| Formula | Symmetry | Case | Method | Remark | Result |
|---|---|---|---|---|---|
| BiSbTe3 | - | two-dimensional structure | r2SCAN+D3(BJ) | doubtful | CBM depth below vacuum 4.22 eV |
| cubic Cd2CoTeO6 | Fm-3m, no. 225 | fixed CoPb2TeO6 cell | PBEsol | - | net spin moment 0.32 μB per atom |
| VSe2 | - | sheet | PBEsol | doubtful | net spin moment 0.08 μB per atom |
| monoclinic Mo3ZrTe8 | Pm, no. 6 | - | r2SCAN | - | D(E) averaged from about 0.4 eV below to about 0.4 eV above E_F 0.477 states/eV per atom |